First-principles data

| Crystal | System | Method | Remark | Infrared intensity (per cell, field normal to the surface) [km/mol] |
|---|---|---|---|---|
| α-cristobalite SiO2(101) with 4.9 single silanols per nm² | band of the Ge-O stretch of OH bonded to Ge (mixed with the torsion of OH bonded to Ge; one mode per cell) at the reacting site after the step Ge-O-H* + HfCl4 → Ge-O-HfCl3* + HCl (earlier: GeCl4 binds at O-H and loses Cl as HCl, then H2O replaces the grafted group's Cl with OH, releasing HCl (three times)), 1.6 nm² cell | rev-vdW-DF2 | not checked against measurements; the product may have lower forms; less sure, as it couples to atoms that were held | 0.5 |